Calculated properties

Crystal; Space group; System; Theory; Remark; Result; experimental value
BAlN2; -; (11-20)-oriented film, about 9 Å thick (on the ordered crystal's own axes), with Sb for the outermost Al; r2SCAN+rVV10; -; electron affinity (EA) 1.8 eV; -
MoGeSi; I4mm, no. 107; neutral C interstitial defect (C(i)), 27-atom cell; DFT (PBE); -; maximum host-atom displacement Δr_max 0.200 Å; -
PdNiSi2; P21, no. 4; (100) slab, 13.6 Å film; DFT (PBE); -; "nearest-neighbor distance averaged over all atoms 2.377 Å; separation of the film's two opposite outermost atomic planes 12.60 Å; shortest interatomic distance d_min 2.326 Å"; -
NaNbO2; P63/mmc, no. 194; (11-20) slab, 4.5 Å film; DFT (PBE); -; "nearest-neighbor distance averaged over all atoms 2.018 Å; separation of the film's two opposite outermost atomic planes 3.780 Å; shortest interatomic distance d_min 1.886 Å"; -
ZrGe5N8; R-3m, no. 166; neutral native N interstitial (N(i)), 28-atom cell, from the pure elements; SevenNet-l3i5 (machine-learned potential); -; formation energy 2.1 eV; -
Mg3CdZn2O6; P3m1, no. 156; neutral Mg vacancy (VMg) (site 2 of 3), 36-atom cell; DFT (PBE); -; "total spin magnetic moment of the cell 2 μB; largest local magnetic moment (spin contribution) 0.365 μB"; -
Al4HfZrC5; R3m, no. 160; -; DFT (LDA); -; "a-axis lattice constant 3.302 Å; lattice parameter c 40.50 Å"; -
Al2GaAs3; I-4m2, no. 119; (100) slab, 8.0 Å film; DFT (PBEsol); -; valence band maximum below the vacuum level 5.3 eV; -
L12 Pd3Sn; Pm-3m; (111) surface, 9.3 Å film; DFT (r2SCAN); -; WF 4.7 eV; -
AgO; P42/mmc; -; DFT (PBE); -; "DOS within ~0.2 eV of E_F 0.440 states/eV per atom; Fermi velocity averaged over the Fermi surface 3.570 10⁵ m/s"; -
MnSb2Se4; C2/m; Ti substituting for Sb (5-fold site), 12.5% Ti; rev-vdW-DF2; doubtful: the moment doesn't fit the electron count, so bands are partly filled on this k-mesh; "total spin magnetic moment of the cell 20.75 μB; largest local magnetic moment (spin contribution) 4.189 μB"; -
YTeF; P4/nmm, no. 129; (100) slab, 12.2 Å film; DFT (LDA); -; valence band maximum below the vacuum level 4.8 eV; -
TiMo4; I4/m, no. 87; (110) slab, 15.0 Å film; DFT (LDA); -; WF 3.7 eV; -
ordered Ga0.5Al0.5P; P-4m2, no. 115; neutral P antisite on the Al site (PAl), 32-atom cell, from the pure elements; DFT (LDA); doubtful: it includes the strain energy of another functional's geometry; formation energy 3.1 eV; -
corundum-type In2O3; -; (0001) slab, 9.8 Å film; HSE06@PBE; -; electron affinity (EA) 4.7 eV; In2O3 (Ia-3): electron affinity 4.5 eV
1T-RhTe2; P-3m1; -; DFT (PBEsol); doubtful; formation energy -0.4 eV/atom; -